Calculated properties

When the Ti_Al–Hf_Al complex in AlN (charge 0, spin 1, about C1 symmetry, nucleus: Al with 4 N at 1.82 to 1.90 Å, 3.23 Å from the atom with the most spin) is calculated with r2SCAN on HSE06 geometries, the quadrupole coupling eQVzz/h of ²⁷Al is 3.02 MHz and the net spin on the atom (in its Voronoi cell) is 0.015 electrons.
When the F_O–Al_Hf complex in HfZrO4 [Pc, monoclinic] (polar orthorhombic phase, Hf and Zr in alternate (001) planes, charge +1, spin 1/2, on the O site with 2 Hf and 1 Zr at a mean 2.11 Å, about C1 symmetry, nucleus: Al with 5 O at 1.84 to 1.96 Å, part of the defect, 1.96 Å from the atom with the most spin) is calculated with PBEsol on HSE06 geometries (remark: a lower, rearranged state exists; the sign means little, as η is near 1), the quadrupole coupling eQVzz/h of ²⁷Al is 4.29 MHz.